According to r2SCAN, S replacing Ni at the Σ9 (221) symmetric tilt boundary about [1$\bar{1}$0] in CsCl-type NiAl (1 solute atom per 0.74 nm²) (remark: not checked against measurements) has an impurity segregation energy at the most favourable site with respect to a substitutional lattice site in bulk NiAl (negative = exothermic) of -1.28 eV.
At the r2SCAN level, Cl_Ni at the NiAl(110)/α-quartz SiO$_{2}$(0001) coincidence interface with O-terminated SiO$_{2}$ (substituting for Ni 0.2 Å from the interface plane, towards the SiO2, one solute atom per 1.74 nm², matched at 15:8 surface cells, rotated by 30°, SiO2 strained by 2.9% and 0.8%) (remark: not checked against measurements; an idealized interface, with no sites tried inside the SiO2; the partner has distorted; the solute relaxes over 1 Å off that site) shows a solute segregation energy, referenced to a substitutional site in bulk NiAl (negative values favour segregation) of -5.32 eV.
At the r2SCAN level, the S_Al substitutional defect at the NiAl(110)/Ru(0001) coincidence-lattice interface (solute replaces Al, solute–interface distance 0.7 Å, concentration 1 atom per 0.93 nm², surface meshes matched 8:15, azimuthal rotation 30°, epitaxial strains in Ru of -0.2% and -2.2%) (remark: not checked against measurements; an idealized interface, with no sites tried inside the Ru) shows a solute segregation energy, referenced to a substitutional site in bulk NiAl (negative values favour segregation) of -0.84 eV.